Zr<sub>2</sub>Si in I4/mcm, #140, uniaxial strain ∥ [110]: -1.2%
functional: rVV10
density of states within about 0.2 eV of the Fermi level: 0.547 states/eV per atom

Ge<sub>2</sub>CdBr<sub>6</sub> in P-31m, #162
functional: LDA
elastic constant C33: 39.80 GPa
elastic constant C44: 13.54 GPa
Poisson's ratio (Hill average): 0.310